First-principles data

NaCa2Cl5 (Cmcm, no. 63) was studied in diffusion Monte Carlo on cohesion (with LDA's fixed nodes), where its E_coh (DMC) equals 3.99 eV atom⁻¹.

Ba2H3Br (P-3m1, no. 164) was studied in diffusion Monte Carlo on cohesion (with LDA's fixed nodes), where its E_coh (DMC) equals 3.32 eV atom⁻¹.

Within diffusion Monte Carlo on cohesion (with LDA's fixed nodes), ordered AlAs0.5P0.5 (I-42d, no. 122) is found to have an E_coh (DMC) of 4.03 eV atom⁻¹.

Within diffusion Monte Carlo on cohesion (with LDA's fixed nodes), pekovite (SrSi2B2O8) is found to have an E_coh (DMC) of 6.53 eV atom⁻¹.

perovskite BaSnO3 was studied in diffusion Monte Carlo on cohesion (with LDA's fixed nodes), where its E_coh (DMC) equals 5.24 eV atom⁻¹.

CdAl2O(BO3)2 (R32) was studied in diffusion Monte Carlo on cohesion (with LDA's fixed nodes), where its E_coh (DMC) equals 6.04 eV atom⁻¹.

Within diffusion Monte Carlo on cohesion (with LDA's fixed nodes), rock-salt BaO is found to have an E_coh (DMC) of 5.08 eV atom⁻¹. Experimentally, it has a cohesive energy of 235 kcal/mol (atomization energy per formula unit).

Within diffusion Monte Carlo on cohesion (with LDA's fixed nodes), Ba4OF6 (P-42m, no. 111) is found to have an E_coh (DMC) of 5.26 eV atom⁻¹.

CaC2O2N2 (R3c, no. 161) was studied in diffusion Monte Carlo on cohesion (with LDA's fixed nodes), where its E_coh (DMC) equals 5.95 eV atom⁻¹.

Ba8P5H (I-4, no. 82) was studied in diffusion Monte Carlo on cohesion (with LDA's fixed nodes), where its E_coh (DMC) equals 3.61 eV atom⁻¹.

Within diffusion Monte Carlo on cohesion (with LDA's fixed nodes), BaB2S4 (Cc) is found to have an E_coh (DMC) of 4.861 eV atom⁻¹.

Ca2(O2)F2 (Cmce, no. 64) was studied in diffusion Monte Carlo on cohesion (with LDA's fixed nodes), where its E_coh (DMC) equals 4.88 eV atom⁻¹.